{"compound": "cubic Ni4N", "system": "ε_biax = +0.5% in the (110) plane", "method": "MACE-MPA-0 (machine-learned potential)", "atomic volume [A^3/atom]": 10.1}